ScBr2I in C2/m was studied in DFT (r2SCAN) (remark: doubtful: it includes the strain energy of another functional's geometry), where its formation enthalpy equals -1.97 eV/atom.

C4O2S4 in P21/c was studied in r²SCAN+D3(BJ), where its formation enthalpy equals -0.23 eV/atom.